Computed values

A (110)-oriented surface of intermetallic MgSc<sub>4</sub>Ag<sub>5</sub> in P4/mmm (9.4 Å film) was studied in r2SCAN+D3(BJ)-ATM, where its surface energy equals 1.32 J/m².
Within r2SCAN+D3(BJ)-ATM, intermetallic MgCd<sub>3</sub>Ta<sub>2</sub>Pd<sub>18</sub> in I4mm (remark: doubtful: it includes the strain energy of another functional's geometry) is found to have a formation energy of -0.43 eV per atom.